Cl₅Cs₃Zn in I4/mcm, -1.5% uniaxial strain along [110] by GGA-PBE (remark: doubtful) → hole mass (harmonic mean over directions) 2.168 m_e
GaLuO₃ in R3c by DFT-LDA → lowest optical phonon at the zone centre (negative if imaginary) 127.8 cm⁻¹, mean electronic relative permittivity 4.459, long-wavelength refractive index (mean over directions) 2.112, birefringence (extraordinary less ordinary index) -0.050